Calculated properties

Compound, Symmetry, Case, Functional, Remark, Result
"HfO2(-111) (monoclinic, clean surface)", -, "surface Hf atom (bonded to 6 O, and to Br of the adsorbate; 1.3 Å below the adsorbate-free surface's top heavy atom; one of 4 alike) beside reacted SiBr4 (split into Br3Si (on Hf and O) and Br (on Hf)), coverage 0.76 per nm²", r2SCAN+rVV10, other products may be lower, shortest Hf–O bond length 2.08 Å; largest bonded Hf–O distance 2.22 Å; Hf(surface)-Br(adsorbate) bond distance 2.69 Å
YF3(010) with one added YF3 unit, -, "reaction Y* + 3 F* + CH4(g) → YF2(CH3)(g) + HF(g) at the added Y atom (originally bonded to 6 F), 1.66 nm² cell", ωB97M-V//r2SCAN+rVV10, r2SCAN+rVV10 missed its lab check on which materials etch, "overall reaction energy, normalised to the number of atoms removed 6.11 eV"
hydroxylated (-111) surface of monoclinic ZrO2 with 4.5 bridging OH groups per nm², -, "C atom (in C3H9NOZr; bonded to 3 H and C) of the adsorbed product of the step (O)2Zr(NEtMe)2* + H2O → (O)2Zr(NEtMe)(OH)* + HNEtMe (earlier: Zr(NEtMe)4 binds at O-H and loses NEtMe as HNEtMe, then the grafted group loses NEtMe as HNEtMe to another O-H), coverage 0.75 per nm²", r2SCAN ΔSCF on r2SCAN+rVV10 geometries, "its lab check passed, but had no case like this; the product may have lower forms", "EB(C 1s) (adsorbate-free surface E_vac = 0, calibrated to one experimental line) 289.49 eV"
gas-phase abstraction WH2Cp2 + Br → WHCp2 + HBr, -, -, PW6B95-D3(BJ)//ωB97X-D3(BJ), the same calculation in ωB97M-V missed its lab check on activation energies; the saddle lies below the separated products; strong spin-orbit coupling is left out, ΔH‡(298 K) relative to separated reactants on the doublet surface -87.3 kJ mol⁻¹
reaction CHOH* → HCO* + H* on Al-terminated D023-ZrAl3(110), -, -, harmonic transition-state theory on rev-vdW-DF2, this method missed its lab check on barriers, "200 °C forward rate constant, log10(k/s⁻¹) 7.3; 300 °C forward rate constant, log10(k/s⁻¹) 8.1; 400 °C forward rate constant, log10(k/s⁻¹) 8.7; 300 °C reverse rate constant per site at unit coverages, log10(k/s⁻¹) 1.5"
4H-SiC, P63mc, "P on Si's site next to vanadium (V, which isn't a vacancy) on Si's site, 4H polytype, charge 0, C1 symmetry, atom: the defect's P, with 4 C as neighbours", r2SCAN, -, largest principal self-force constant with all other atoms frozen 33.0 eV/Å²; middle eigenvalue of the on-site force-constant matrix with all other atoms held fixed 29.2 eV/Å²; smallest eigenvalue of the on-site force-constant matrix with all other atoms held fixed 28.6 eV/Å²
amorphous oxide with a metal composition of In:Ga:Zn = 3:2:1, -, "Zn atom (bonded to 3 O; to 4 O without the defect; 2.51 Å from the defect) at an O vacancy (charge 0; the missing O was bonded to 1 In, 1 Ga and 2 Zn; nearest metals Ga at 1.7 Å, Zn at 2.0 Å, In at 2.4 Å, Zn at 2.5 Å and Ga at 3.2 Å)", HSE06 on r2SCAN geometries, such values missed their lab check; a learned potential made the glass, ⁶⁷Zn quadrupolar coupling constant C_Q 52.9 MHz
otherwise clean InAs(110) surface, -, "reaction H2(g) + CH3* → H* + CH4(g) (exchange with a surface group; the molecule's H atom bonds to the surface group's C atom, and the rest of the molecule stays on the surface) at a surface In atom, a neighbouring As bears H, 1.57 nm² cell", HSE06-D3(BJ)//r2SCAN+rVV10, not checked against measurements, "adsorption energy before reaction (negative if bound) -0.12 eV; overall reaction energy, from separated reactants to separated products -0.09 eV; energy of reaction from isolated reactants to adsorbed products, before any product desorbs -0.36 eV; E_des (product) 0.27 eV"
amorphous In-Ga-Zn oxide (In:Ga:Zn = 3:1:1), -, "O atom (bonded to 1 In and 2 Zn; 3.44 Å from the defect) at interstitial H (charge -1; as a hydroxyl; nearest metals Ga at 2.6 Å, Ga at 2.7 Å, In at 2.7 Å, In at 2.8 Å and In at 3.2 Å)", HSE06 on r2SCAN geometries, "such values missed their lab check; a learned potential made the glass; metals trap two of the electrons, and in HSE06 such forms are almost never as stable as charge +1", ¹⁷O quadrupolar coupling constant C_Q 5.23 MHz
alpha-quartz SiO2, P3_221, "P-P pair (P_Si–P_Si), net spin 1 μB at charge +1 and 0 μB at charge 0", DD-r2SCAN, one charge is never the lowest (negative U); one vibration describes it poorly; such values missed their lab check, "Huang–Rhys factor in charge state +1, starting from the geometry of charge state 0 60; energy of the effective phonon mode at charge +1, 1D configuration coordinate for the +1/0 transition 33 meV; Huang–Rhys factor in charge state 0, starting from the geometry of charge state +1 91; energy of the effective phonon mode at charge 0, 1D configuration coordinate for the +1/0 transition 27 meV; PL band width W(0 K) for electron capture by the +1 state 0.79 eV; PL band width W(0 K) for hole capture by the 0 state 0.63 eV"
wurtzite AlN, P63mc, "B on Al's site next to Hf on Al's site, charge -1, C1 symmetry, atom: the defect's B, with 3 N, 1 Al and 1 Hf as neighbours", r2SCAN, the ground state's spin is unsure, "Einstein frequency along the stiffest axis (all other atoms fixed) 711 cm^-1; Einstein-oscillator wavenumber ν̃_E for one atom vibrating along its second-stiffest axis in an otherwise rigid lattice 583 cm^-1; ν̃_E (softest axis, all other atoms fixed) 558 cm^-1"
Si(100)-(2×1) with the dangling bond of every dimer atom saturated by one Cl, -, "S atom (in F2S, which has no bond to the surface; bonded to 2 F) of reacted SF4 (split into F2S (with no bond to the surface) and 2 × F (on Si)), coverage 0.85 per nm²", r2SCAN on r2SCAN+rVV10 geometries, other products may be lower, Bader effective charge of sulfur in the ground state 1.29 e